DFT-HSE06 run on rock salt indium arsenide [#225], Cd at the In position (Cd_In), on 1 of 16 sublattice sites (remark: doubtful: this method may have relaxed the cell to another structure than the given one) finished: substitution energy = 0.3 eV
DFT-r2SCAN run on ZrSc3Ir6In4 [#6] finished: volume per atom = 19 A^3/atom
EV93 run on Ir5AuZn6 [#71], neutral Ir vacancy (V_Ir) (site 1 of 3), supercell size: 24 atoms finished: N(E) within ~0.4 eV of E_F = 0.544 states/eV per atom
PBEsol0 run on Cd4SeSTe2 [#6] (remark: doubtful: it includes the strain energy of another functional's geometry) finished: enthalpy of mixing ΔH_mix from the R3m end members Cd2SeTe and Cd2STe = 0.137 meV atom⁻¹
HISS run on PdGeBi [#12], (001) facet, film thickness 15.0 Å finished: N(E) within ~0.2 eV of E_F = 0.368 states/eV per atom
MACE-MPA-0 (machine-learned potential) run on NbCo4Al5 [#123] finished: volume per atom = 13 A^3/atom
optB86b-vdW run on Cd2HgSe2Te [#44], (010) facet, film thickness 11.1 Å finished: conduction band minimum below the vacuum level = 4.7 eV
EAM (force field) run on Co2Pt2Ni3 [R3m] finished: softest optical mode frequency at q = 0 (negative if unstable) = 37.42 cm-1
DFT-r2SCAN run on AlB2-type scandium diboride [#191] finished: N(E) within ~0.4 eV of E_F = 0.275 states/eV per atom
AM05+U run on UOS [P4/nmm] (remark: doubtful) finished: N(E) within ~0.4 eV of E_F = 0.037 states/eV per atom, spin polarization P close to the Fermi level = 51.37 %
HSE06+D3 run on Ga2SnI6 [#146], free-standing 2D crystal, layer count 2 finished: ionization energy = 6.3 eV
DFT-r2SCAN run on Ta2MoCrN4 [#187] finished: N(E) within ~0.2 eV of E_F = 0.434 states/eV per atom
r2SCAN+D3(BJ) run on Cu2SnBr6, neutral Br vacancy (V_Br) in a sheet, supercell size: 36 atoms finished: total spin magnetic moment of the cell = 0.999 μB, largest on-site spin moment = 0.159 μB
DFT-r2SCAN run on RbCo2Se2 [#139], (101) facet, film thickness 3.7 Å finished: total magnetic moment per atom = 0.9 Bohr magnetons per atom
HISS run on La5In3 [I4/mcm], (101) surface, 13.8 Å film finished: work function Φ = 3.2 eV
HSE12s run on La3Cu [#44] finished: N(E) within ~0.4 eV of E_F = 0.909 states/eV per atom
BLYP+D3(BJ) run on SrSiO3 [Pm-3m], Au substituting for Si, 1 in 8 finished: total spin magnetic moment of the cell = 1 μB, largest on-site spin moment = 0.481 μB
r2SCAN+rVV10 run on BaInAlTe4 [#125] (remark: doubtful: it includes the strain energy of another functional's geometry) finished: E_f = -1.0 eV/atom
r2SCAN+D3(BJ) run on Pd2Te2SeS, Br at the Se position (Br_Se) in a sheet, on 1 of 4 sublattice sites (remark: doubtful) finished: work function Φ = 6.1 eV
DFT-PBEsol run on CsGaBiH [#156], neutral H self-interstitial (H_i), vs. pure elements, 36 atoms/cell (remark: doubtful) finished: formation enthalpy = 0.6 eV
EAM (force field) run on Al2MoW4 [#166] finished: C44 = 76.54 GPa, highest Γ-point phonon frequency of the simulation cell = 287.0 cm-1, enthalpy of mixing ΔH_mix from the R-3m end members Al2W5 and Al2Mo5 = -37.68 meV atom⁻¹, Poisson's ratio ν_H in the Hill approximation = 0.314, longitudinal acoustic velocity (polycrystalline average) = 5.008 km s⁻¹, transverse acoustic velocity v_T in polycrystalline form = 2.608 km s⁻¹
HSE06+D3(BJ) run on ordered GaSe0.625S0.375 [#156], neutral Se vacancy (V_Se) (site 2 of 5), supercell size: 48 atoms finished: theoretical largest E_g near the Fermi energy = 1.119 eV, theoretical energy gap between occupied and unoccupied states = 1.119 eV
DFT-r2SCAN run on AcFePb2O6 [R3], Ge substituting for Pb (site 2 of 2), 1 in 6 finished: total spin magnetic moment of the cell = 15 μB, largest on-site spin moment = 4.083 μB
DFT-HSE06 run on RhSn2 [#140], Ir at the Rh position (Ir_Rh), on 1 of 8 sublattice sites finished: substitution energy = 0.6 eV
DFT-r2SCAN run on TaW2Mo4 [I4mm], (110) surface, 4.5 Å film finished: N(E) within ~0.2 eV of E_F = 1.121 states/eV per atom
DFT-r2SCAN run on TiSiC2 [P3m1], (11-20) surface, 6.5 Å film finished: mean nearest-neighbour distance = 1.864 Å, vertical distance between the film's topmost and bottommost nuclei = 5.070 Å, shortest interatomic contact = 1.786 Å
DFT-PBEsol run on NbMoSi2C4 [#156] finished: N(E) within ~0.4 eV of E_F = 0.463 states/eV per atom
DFT (LDA) run on Sc4Zr5 [#139], (110) facet, film thickness 20.2 Å (remark: doubtful: it includes the strain energy of another functional's geometry) finished: E_surf = 1.4 J m⁻²
DFT-PBEsol run on WCu4Al3 [#123] finished: N(E) within ~0.2 eV of E_F = 0.286 states/eV per atom, C11 = 220.6 GPa, C12 = 115.2 GPa, C13 = 158.7 GPa, C33 = 143.8 GPa, C44 = 90.85 GPa
PET-MAD-S 1.6 (machine-learned potential) run on RhPt4 [#166], Pd at the Pt position (Pd_Pt) (next to 12 Pt), on 1 of 28 sublattice sites finished: substitution energy = -0.2 eV
OFR2 run on Ni2Si3 [#194], Co at the Ni position (Co_Ni), on 1 of 12 sublattice sites (remark: doubtful: it includes the strain energy of another functional's geometry) finished: substitution energy = -0.1 eV
MN15-L run on Sr4Fe3IrSi4 [#115], neutral Fe vacancy (V_Fe) (site 1 of 3), supercell size: 24 atoms finished: N(E) within ~0.4 eV of E_F = 0.776 states/eV per atom